Computed values

compound	space group	system	theory	mean screening shift of S 2p3/2 [eV]
Ag2HgSiTeS3	Cm, monoclinic	element: S	r2SCAN meta-GGA	0.42
Zn5Al2S8	I-4m2	element: S	r2SCAN meta-GGA	0.91